Computed values

## amorphous oxide with a metal composition of In:Ga:Zn = 1:3:2, Ga atom (with a share of the trapped electrons; neighbours O at 1.88, 1.95 and 1.98 Å; nearest metal Ga at 2.52 Å; 1.64 Å from the defect) at an O vacancy holding one H (charge -1; as H on metal; the missing O was bonded to 2 Ga and 1 Zn; nearest metals Ga at 1.5 Å, Ga at 1.6 Å, Zn at 2.0 Å, Ga at 3.5 Å and Zn at 3.5 Å)
LAK ΔSCF on r2SCAN geometries results
remark: not checked against measurements; a learned potential made the glass; metals trap two of the electrons, and in HSE06 such forms are almost never as stable as charge +1; without the cell's charged background, about 0.2 eV higher per unit of positive charge
Ga 2p core-level shift (CLS) from the mean Ga binding energy in the pristine film: -0.32 eV

## ordered Hf₀.₅Zr₀.₅O₂ [Pc, no. 7], complex of Y substituting for Hf and Sc substituting for Hf (Y(Hf)–Sc(Hf)), polar orthorhombic phase, Hf and Zr in alternate (001) planes, charge -1, spin 1/2, about C1 symmetry, nucleus: Hf with 7 O at 2.08 to 2.23 Å, 3.58 Å from the atom with the most spin
DD-PBE0 on HSE06 geometries results
remark: this charge is never the stable one; the isotropic part lacks core polarization
Hf-177 isotropic HFCC: -12.6 MHz
dipolar ¹⁷⁷Hf hyperfine coupling constant T (A∥ = a_iso + 2T): -0.27 MHz

## TS-1 of the aqueous Hf–N bond cleavage of HfF₃–NHHf(OH)₃ (cluster representing an oxidised HfN_x surface) by H₃PO₄, 3 further explicit waters, etchant at 1 mol/L, a path on which the metal first binds the new group; at this point: Hf-O forms
ωB97M-V/SMD//B3LYP-D4 results
Hf-N Wiberg bond order (bond to the leaving group): 0.53
IAO atomic charge at the Hf centre: 1.91 e
charge of the departing N atom in the intrinsic atomic orbital basis: -1.00 e
Wiberg bond order (WBO) of the forming hafnium–oxygen bond: 0.07

## 5-atom nickel cluster supported on the bare (101̄0) surface of wurtzite ZnO, most stable configuration found, no reaction with the surface
rev-vdW-DF2 results
remark: the same calculation in r2SCAN+rVV10 missed its lab check
E_form per atom (vs. bulk metal): 1.42 eV

## Ni(111) whose terrace holds 1.2 I atoms per nm², etch step *Ni + *I → NiI(g) (the Ni is an adatom, and takes I from the terrace), 0.83 nm² surface cell
r2SCAN+rVV10 results
Ni-I separation at the saddle point (bond formed in the reaction): 3.54 Å
Ni-I distance at the transition state, a bond that the reaction breaks, shorter of two: 2.59 Å
Ni–I distance at the saddle point, longer of two bonds broken by the reaction: 2.59 Å
ν_imag of the transition state (lower bound): 53 cm^-1

## ZrSiO₄ [I4₁/amd, no. 141], complex of N substituting for O and La substituting for Zr (N(O)–La(Zr)), charge +1, spin 1/2, about C1 symmetry, nucleus: O with 1 N at 1.37 Å, 1 Si at 1.75 Å and 1 Zr at 2.28 Å, 1.37 Å from the atom with the most spin
PBEsol on HSE06 geometries results
remark: a lower, rearranged state exists
isotropic ¹⁷O hyperfine constant A_iso: -9.27 MHz
¹⁷O anisotropic HFCC A_aniso (A∥ = A_iso + 2A_aniso): -26.5 MHz
nuclear quadrupole coupling constant of ¹⁷O: -11.3 MHz
spin density integrated over the atom's Voronoi cell: 0.156 electrons

## amorphous InGaZnO4 of low density (5.24 g/cm³), O atom (bonded to 2 In and 1 Zn; 3.96 Å from the defect) at interstitial H (charge +1; as a hydroxyl; nearest metals Zn at 2.4 Å, Zn at 2.4 Å, Zn at 2.7 Å, In at 2.8 Å and Ga at 2.9 Å)
DFT-r2SCAN results
remark: such values missed their lab check; a learned potential made the glass; includes a lasting rearrangement of the glass
¹⁷O quadrupole coupling C_Q (eQV_zz/h): 3.61 MHz
electric-field-gradient (EFG) asymmetry η: 0.52

## Ca-site-substituted CaTiO₃ in the perovskite structure (1 Cd per 8 f.u.), stress-free, space group Pm, pseudocubic axes a ≤ b ≤ c
DFT (LDA) results
remark: not checked against measurements; the perovskite cell's tilts and polarity may come from its cation order; the cell is polar, so this may be a frozen ferroelectric's response; includes local shifts around the defects
polarization P from ionic displacements and formal charges: 7.5 μC cm⁻²

## adsorbate-free (100) surface of Si₀.₅Ge₀.₅ with p(2×2)-ordered tilted dimers, surface Ge atom (bonded to 2 Si and Ge, and to Si of the adsorbate; 0.4 Å below the adsorbate-free surface's top heavy atom) beside reacted trisilylamine (split into SiH3 (on Ge) and H6NSi2 (on Si)), adsorbate coverage of 0.82 per nm²
r2SCAN+rVV10 results
remark: one random arrangement of the alloy; other products may be lower
shortest Ge-Si bond distance: 2.42 Å
length of the longest germanium–silicon bond: 2.47 Å
bond length d(Ge-Ge): 2.46 Å
d(Ge–Si_ads): 2.38 Å

## adsorbed AlH(CH₃)I → adsorbed Al(CH₃)I + adsorbed H on θ-CuAl₂(101) with Al/Cu termination
r2SCAN+rVV10//rev-vdW-DF2 results
remark: this method puts whole depositions too far uphill
surface reaction energy ΔE, each adsorbate in its own cell: -0.15 eV

## added Co atom in a-Zr₂Al₂O₇, q = 0, average of the lowest-energy sites of the cells
DFT-r2SCAN results
remark: this method missed its lab check; a learned potential made the glass; charge or spin leaves the guest in some cells
nearest-neighbour distance from Co: 1.96 Å

## V_Si near the interface of SiO₂ on the 4H polytype of SiC, (112̄0) face, 0.7 Å into 4H-SiC from interface 1, site bonded to 3 C + 1 O
DFT-r2SCAN results
remark: one site in one model; the defect moves or rebonds away from this site; includes a wider rearrangement of the stack; its rebonding leaves an atom further out short of a bond; the same calculation in HSE06 missed its lab check
E(+1/-1) − EV in terms of the 4H-SiC valence band edge: 2.34 eV
E(-1/-3) − EV in terms of the 4H-SiC valence band edge: 2.60 eV

## monoanion [Ca(C₃H₂O₄)(OH)(H₂O)₅]⁻ in water solution, capped trigonal prismatic, singlet, ligand bound by 1 carboxyl O; ligand, in any protonation state: malonate
ωB97M-V/SMD//B3LYP-D4 with no outer waters results
Wiberg index of the calcium–carboxyl oxygen bond: 0.07
WBI(Ca–OH): 0.05
smallest Ca–O(water) Wiberg bond index (WBI): 0.05
Ca–H₂O Wiberg bond order (highest value): 0.06

## excess chlorine atom in a-Ti₄₂C₁₇N₄₁, in a single cell, at the maximum saddle of the easiest endless path, nearby C 1.89, Ti 2.39, Ti 2.48, Ti 2.63, Ti 2.98, Ti 3.04 Å, excluding zero-point vibrations
PBEsol on rescaled r2SCAN geometries results
remark: not checked against measurements; the glass itself settled at a saddle, which makes this unsure; for H in metallic glasses such barriers are mostly above the measured ones; a learned potential made the glass
overall activation barrier per atom for permeation from Cl₂ in the gas phase: 2.72 eV
Ea,diff: 4.20 eV

## argutite (GeO₂), complex of As substituting for Ge and As substituting for Ge (As(Ge)–As(Ge)), charge +1, spin 1/2, about C2v symmetry, nucleus: O with 2 As at 1.81 to 2.01 Å and 1 Ge at 1.95 Å, 2.01 Å from the atom with the most spin, mean of 2 alike
DFT-HSE06 results
remark: this charge is never the stable one
smallest-magnitude principal value of the ¹⁷O hyperfine tensor: -106 MHz
¹⁷O HFC principal value Aii (second largest in magnitude): -107 MHz
largest-magnitude principal value of the ¹⁷O hyperfine tensor: -151 MHz
core correction A1c to the ¹⁷O Fermi-contact hyperfine coupling: 9.95 MHz

## reaction Ru(C2H5)Cp(CO)2* → Ru(CH3CH)Cp(CO)2* + H* on Ru(10-15) precovered with 1.8 (Cp) per nm², surface cell area 1.69 nm²
rev-vdW-DF2 results
remark: the barrier may be far too high, as the path may not begin at the reactant's lowest pose
C–H distance in the transition state, breaking bond: 1.42 Å
imaginary frequency of the transition state (magnitude, rigid slab): 589 cm^-1
total net Bader charge of the adsorbed species in the TS geometry: -1.10 e
zero-point vibrational energy correction to the forward reaction barrier: -0.18 eV

## SH/H-terminated Ge(100)-(2×1) (one of each per dimer, all SH on the same side of the dimer row), band of the Ge-S stretch of SH bonded to Ge (3 modes per cell) at the reacting site before the step S-H* + Hf(NMe2)4 → S-Hf(NMe2)3* + HNMe2, cell area 1.3 nm²
rev-vdW-DF2 results
mean internuclear distance r of the bonds taking part in the stretch: 2.268 Å

## amorphous Ga-Zn oxide (Ga:Zn = 2:1), Ga atom (bonded to 4 O; 3.31 Å from the defect) at interstitial H (charge -1; as H on metal; nearest metals Ga at 1.6 Å, Zn at 1.9 Å, Ga at 3.0 Å, Ga at 3.3 Å and Ga at 3.6 Å)
DFT-r2SCAN results
remark: such values missed their lab check; a learned potential made the glass; usually not the lowest form at this charge; includes a lasting rearrangement of the glass
⁷¹Ga quadrupolar coupling constant C_Q: 20.0 MHz
electric-field-gradient (EFG) asymmetry η: 0.77

## gaseous GeH2(tBu), name: (tert-butyl)dihydridogermanium
G0W0@ωB97X-D3(BJ)//ωB97X-D3(BJ) results
remark: not checked against measurements
ionisation energy of occupied level 13, counted from the highest, degenerate levels grouped: 18.6 eV
ionisation energy of occupied level 14, counted from the highest, degenerate levels grouped: 18.9 eV
ionisation energy of occupied level 15, counted from the highest, degenerate levels grouped: 22.4 eV
ionisation energy of occupied level 16, counted from the highest, degenerate levels grouped: 25.4 eV

## reaction NiCp(NO)* → Ni(NO)* + (Cp)* on Si-terminated NiSi2(111) precovered with 5.2 I per nm², surface cell area 1.15 nm²
r2SCAN+rVV10//rev-vdW-DF2 results
remark: the same calculation in rev-vdW-DF2 missed its lab check on clean surfaces' barriers; it binds differently on the clean surface
transition-state energy relative to that on the clean surface, both referenced to the gas phase: 1.29 eV

## GaN, complex of As substituting for N and As substituting for N (As(N)–As(N)), charge +1, spin 1/2, about Cs symmetry, nucleus: Ga with 3 N at 1.92 to 1.93 Å and 1 As at 2.29 Å, 2.29 Å from the atom with the most spin, mean of 2 alike
r2SCAN on HSE06 geometries results
remark: the isotropic part lacks core polarization; in a test radical the isotropic part was over 25% off the all-electron value
A_iso(⁶⁹Ga): -23.9 MHz
axial hyperfine coupling constant b of ⁶⁹Ga (with A∥ = a + 2b): -1.35 MHz

## amorphous HfO2 on amorphous InGaZnO4, O vacancy with added H (charge +3; 2.7 Å into the amorphous HfO2 from the interface; nearest its centre are H at 0.0 Å, O at 1.0 Å and O at 1.5 Å) in a stack
PBEsol on HSE06 geometries results
remark: atoms' shifts narrowly missed their lab check; one small model of the interface; includes a wider rearrangement of the stack; atoms move off their sites; the passivant doesn't stay bonded at the defect
defect-induced chemical shift of the oxygen 1s binding energy (initial state, one atom, lower-valued of 2 environments at 3.3 Å from the defect centre): -0.07 eV
initial-state O 1s core-level shift (CLS) in binding energy due to the defect for a single atom at 3.3 Å from its centre (higher in value of 2 inequivalent sites there): 0.30 eV
defect-induced initial-state ΔEB(O 1s) for one atom at a distance of 3.4 Å from the defect center: 0.47 eV

## a-GaZnO (Ga:Zn = 1:5), Ga atom (bonded to 4 O; 3.19 Å from the defect) at an O vacancy (charge 0; the missing O was bonded to 1 Ga and 3 Zn; nearest metals Ga at 1.6 Å, Zn at 1.7 Å, Zn at 2.6 Å, Zn at 2.8 Å and Ga at 3.2 Å)
HSE06 on r2SCAN geometries results
remark: such values missed their lab check; a learned potential made the glass
⁷¹Ga quadrupolar coupling constant C_Q: 22.1 MHz

## protonolysis reaction Pt(CH₃O)F₅(g) + CH₃OH(g) → Pt(CH₃O)₂F₄(g) + HF(g)
PW6B95-D3(BJ)//ωB97X-D3(BJ) results
remark: the same calculation in ωB97M-V missed its lab check on transition metals' reaction enthalpies; a species has a lower, rearranged form; strong spin-orbit coupling is left out
ΔrH(298 K): -119.2 kJ/mol

## a-InZnO (In:Zn = 1:2), H on metal at an O vacancy holding one H (charge -1; with two electrons trapped on metals)
LAK on r2SCAN geometries results
remark: such values missed their lab check, which had only other elements; a learned potential made the glass; most sites may ionize in a larger cell; some sites include a lasting rearrangement of the glass; most sites are probably less stable than at charge +1
²H C_Q magnitude (mean of 24 sites): 0.053 MHz
smallest absolute ²H quadrupole coupling constant C_Q among 24 sites: 0.031 MHz
²H C_Q magnitude (max. of 24 sites): 0.086 MHz
standard deviation (1σ) of the magnitude of the ²H quadrupolar coupling constant C_Q over 24 sites: 0.013 MHz
mean magnitude of the nuclear quadrupole coupling constant C_Q of ²H over the 3 sites bonded to 2 In and 1 Zn: 0.042 MHz
mean magnitude of the nuclear quadrupole coupling constant C_Q of ²H over the 7 sites bonded to 1 In and 1 Zn: 0.050 MHz

## monoclinic ZrO₂, complex of Ga substituting for Zr and Ga substituting for Zr (Ga(Zr)–Ga(Zr)), lowest-energy configuration for each charge state
DFT-r2SCAN results
remark: its two charges lie on unlike sites or axes; not checked against measurements
(0/-2) level relative to the valence band maximum: 0.77 eV
shift per unit pressure of the (0/-2) defect level measured from the valence band edge, ET − EV: 3 meV/GPa
d[EC − ε(0/-2)]/dP: -3 meV/GPa

## hydroxylated α-Al2O3(0001), with 15.3 bridging OH per nm², reaction O-AlMe(OiPr)* + H2O → O-Al(OH)(OiPr)* + CH4 (co-reactant's ligand exchange; following O-H* + AlMe2(OiPr) → O-AlMe(OiPr)* + CH4; the grafted Al is bonded to one O and one OH of the surface), 1.37 nm² cell
r2SCAN+rVV10 results
remark: not checked against measurements
ΔE_rxn from the separated reactants to the separated products, at the most favourable site found: -1.80 eV

## Q³ α-cristobalite SiO₂(101) surface (4.9 SiOH nm⁻²), band of the bend of CH bonded to two C and Hf (mixed with the C-C stretch of CH bonded to two C and Hf; the 3rd highest in wavenumber of 6 such; 4 modes per cell) at the reacting site after the step O-H* + HfCp2Cl2 → O-Hf(C5H5)2Cl* + HCl, cell area 1.6 nm²
DFT-PBEsol results
remark: not checked against measurements; the product may have lower forms; rough, from few k-points
in-plane IR intensity per cell (x + y): 6.4 km/mol

## amorphous In-Ga oxide (In:Ga = 2:1), In atom (bonded to 6 O; 3.99 Å from the defect) at an O vacancy (charge 0; the missing O was bonded to 3 In and 1 Ga; nearest metals In at 2.0 Å, In at 2.1 Å, In at 2.1 Å, Ga at 2.3 Å and Ga at 4.0 Å)
DFT-r2SCAN results
remark: not checked against measurements; a learned potential made the glass; it may ionize in a larger cell; with the core hole its sign may differ
initial-state indium 1s core-electron binding energy minus its mean value in the film without defects: -0.18 eV
initial-state indium 1s core-electron binding energy minus that of the same atom without the defect: 0.04 eV

## monoclinic (P21/c) Hf0.75Zr0.25O2 with Ti on 6.25% of the cation sites, stress-free, one quasi-random Hf23Zr7Ti2O64 cell
r2SCAN+rVV10 results
remark: not checked against measurements
Hill bulk modulus, BH: 185 GPa
arithmetic mean of the Voigt and Reuss shear moduli: 99 GPa

## Ti2AlN [P63/mmc], Zn on N's site
RPBE on r2SCAN geometries results
remark: not checked against measurements
defect formation energy of dissolved Zn, chemical potentials set by bulk Zn and N₂: 6.83 eV

## Si, complex of Te at a substitutional site and B at a substitutional site (Te(Si)–B(Si)), μ_tot(q = +1) = 0 μB, μ_tot(q = 0) = 1 μB
HISS + one-dimensional multiphonon theory with HSE06 coupling results
remark: depends on the cell's size; from an extrapolated curve; other routes probably dominate; such values missed their lab check badly, and real capture can be far faster
direct non-radiative multiphonon capture cross-section for electrons at 300 K, defect initially in charge state +1: 2.4e-14 cm²